DFT results

With BLYP, we obtain for LaB₆ (space group #221) (at the lattice parameters of YB₆) a Voigt-Reuss-Hill Poisson ratio ν_VRH of 0.210, a polycrystalline P-wave velocity of 8.909 km/s, a polycrystalline transverse sound velocity of 5.394 km/s and a θD^el of 823.9 K. Measurements on unstrained LaB6 (Pm-3m) find a Poisson's ratio of 0.2 and a Debye temperature of 491 K (single crystal, overall value for both sublattices, single-crystal X-ray diffraction).
Calculations on ordered W₀.₅Mo₀.₅S₁.₅Te₀.₅ (space group #156) (biaxial ε∥ = +1%, (0001) plane) with LDA yield a calculated band gap of 0.3 eV.
With PBE, we obtain for InF₃ (space group #221) (biaxial ε∥ = -1%, (110) plane) (remark: doubtful) a directional harmonic mean hole mass ⟨1/mh*⟩⁻¹ of 3.140 m0.
Calculations on PbSi₂N₄ (space group #9) with revPBE+D3(BJ) yield a formation energy of -0.2 eV/atom.